1. K2NiF4-type Ca2SiO4 (space group I4/mmm): MACE-MPA-0 (machine-learned potential) energy of formation -3.03 eV/atom; vs measured: Ca2SiO4 (phase not stated): formation enthalpy -538.5 kcal/mol (298 K)
2. Ca2CdSb2 (space group Pnma, orthorhombic): SevenNet-l3i5+D3(BJ) (machine-learned potential) energy of formation -0.83 eV/atom
3. AgRh5Se8 (space group F-43m): PBEsol energy of formation -0.36 eV/atom
4. W3NbMo2Pt2 (space group I212121): PBEsol energy of formation -0.09 eV/atom
5. SrZnSb2 (space group Pnma): r2SCAN energy of formation -0.68 eV/atom
6. CaLaCuTe3 (space group P21/m, monoclinic): MACE-MPA-0 (machine-learned potential) energy of formation -1.22 eV/atom
7. IrAlF6 (space group R-3, rhombohedral): HSE06 energy of formation -2.59 eV/atom
8. In5CPN3 (space group Cm, monoclinic): vdW-DF-cx (remark: doubtful: it includes the strain energy of another functional's geometry) energy of formation 0.40 eV/atom
9. K2Na2HgAs2 (space group R-3m): PET-MAD-S 1.6 (machine-learned potential) energy of formation -0.52 eV/atom
10. Ga4Bi3Sb (space group P-43m, cubic): PET-MAD-S 1.6 (machine-learned potential) energy of formation -0.08 eV/atom
11. MgGa2Te4 (space group R-3m), sheet, 1 layer: LDA (remark: doubtful: it includes the strain energy of another functional's geometry) energy of formation -0.39 eV/atom
12. Al2S3 (space group Cmc21, orthorhombic): rVV10 energy of formation -1.22 eV/atom; vs measured: Al2S3 (P61): formation enthalpy -724 kJ/mol (single crystal, 298 K)